Calculated properties

* zinc oxide (ZnO) (#44), neutral missing O atom, -4.5% biaxial (110) strain, 32-atom supercell, O-rich conditions: DFT-PBEsol E$_{form}$ 3.34 eV
* zirconium nitride (ZrN) (#194), neutral missing Zr atom, 36-atom supercell, N-rich conditions: PET-OMat-S (machine-learned potential) E$_{form}$ 0.46 eV
* SnGe$_2$ (#164), neutral Sn on the Ge site (next to 4 Ge), 24-atom supercell, Ge-rich conditions: PET-OMat-S (machine-learned potential) E$_{form}$ -0.17 eV
* ordered GaSe$_{0.75}$S$_{0.25}$ (#156), neutral missing S atom, 32-atom host supercell, chemical potentials taken from the elemental phases: PBE+D3(BJ) E$_{form}$ 3.31 eV
* ordered GaP$_{0.2}$As$_{0.4}$Sb$_{0.4}$ (#8), neutral missing Ga atom (site 2 of 5), 30-atom host supercell, chemical potentials taken from the elemental phases: MACE-MPA-0+D3(BJ) (machine-learned potential) E$_{form}$ 1.81 eV
* aluminum arsenide (AlAs) (#119), neutral missing Al atom, +1.5% biaxial (001) strain, 32-atom supercell, As-rich conditions: PET-OMat-S (machine-learned potential) E$_{form}$ 3.23 eV
* Ba3Ca (P63/mmc), neutral Ba vacancy, 24-atom cell, Ca-rich: PET-OMat-S (machine-learned potential) E$_{form}$ 0.81 eV
* ordered W$_{0.5}$Mo$_{0.5}$Se$_{0.25}$Te$_{1.75}$ (#6), neutral missing Te atom (site 5 of 7), 24-atom host supercell, chemical potentials taken from the elemental phases: PET-OMAD-S (machine-learned potential) (remark: doubtful: it includes the strain energy of another functional's geometry) E$_{form}$ 2.59 eV
* ordered Ta$_{0.5}$Nb$_{0.5}$P (#44), neutral missing Nb atom, 36-atom host supercell, chemical potentials taken from the elemental phases: DFT-PBE (remark: doubtful: it includes the strain energy of another functional's geometry) E$_{form}$ 4.40 eV
* SrAu2O4 (I41/a), neutral Au vacancy, 28-atom cell, from the pure elements: DFT-PBEsol E$_{form}$ 4.48 eV
* ruthenium dioxide (RuO$_2$) (#136), neutral missing Ru atom, 24-atom supercell, O-rich conditions: DFT-PBEsol E$_{form}$ -0.56 eV
* Mg4HfTiO8 (C2/m), neutral Ti-on-Mg antisite (4-fold site), 28-atom cell, from the pure elements: DFT-r2SCAN (remark: doubtful) E$_{form}$ 0.75 eV
* CaCl2-type vanadium dioxide (#58), neutral missing vanadium atom, 24-atom supercell, O-rich conditions: vdW-DF2 (remark: doubtful: it includes the strain energy of another functional's geometry) E$_{form}$ -3.00 eV
* ordered Ge$_{1.5}$Si$_{1.5}$N$_4$ (#166), neutral Ge on the Si site (4-fold site), 28-atom host supercell, chemical potentials taken from the elemental phases: PBEsol+D3 (remark: doubtful: it includes the strain energy of another functional's geometry) E$_{form}$ 1.98 eV
* BaLaAlO$_4$ (#107), neutral missing Al atom, 35-atom host supercell, chemical potentials taken from the elemental phases: MACE-MPA-0+D3(BJ) (machine-learned potential) E$_{form}$ 9.92 eV
* WVS4 (P-6m2), neutral Cu interstitial, 24-atom cell, from the pure elements: DFT-r2SCAN (remark: doubtful: it includes the strain energy of another functional's geometry) E$_{form}$ 0.44 eV
* Hf$_2$ZrS$_6$ (#164), neutral missing Zr atom, 36-atom host supercell, chemical potentials taken from the elemental phases: PET-OMat-S (machine-learned potential) (remark: doubtful: it includes the strain energy of another functional's geometry) E$_{form}$ 8.93 eV
* SnGeO4 (Cmmm), neutral Sn-on-Ge antisite, 24-atom cell, from the pure elements: SCAN (remark: doubtful: it includes the strain energy of another functional's geometry) E$_{form}$ -0.20 eV
* Ge$_3$Si$_6$C (#8), neutral missing Si atom (site 5 of 6), 30-atom host supercell, chemical potentials taken from the elemental phases: DFT-PBE (remark: doubtful: it includes the strain energy of another functional's geometry) E$_{form}$ 1.97 eV
* cadmoselite (cadmium selenide), neutral missing Se atom, 36-atom supercell, Cd-rich conditions: PBE+D3 (remark: doubtful: it includes the strain energy of another functional's geometry) E$_{form}$ 1.18 eV
* seifertite (silica), neutral missing O atom, 24-atom supercell, Si-rich conditions: AM05 (remark: doubtful: it includes the strain energy of another functional's geometry) E$_{form}$ 2.42 eV
* cubic tin telluride, neutral missing Te atom, 32-atom supercell, Te-rich conditions: DFT-PBEsol E$_{form}$ 1.99 eV
* ordered MgS$_{0.25}$Se$_{0.75}$ (#160), neutral missing S atom, 32-atom host supercell, chemical potentials taken from the elemental phases: MACE-MPA-0 (machine-learned potential) E$_{form}$ 4.64 eV
* W4Se7Te (P3m1), neutral W vacancy (site 3 of 4), 36-atom cell, from the pure elements: PBE+D3(BJ) E$_{form}$ 4.87 eV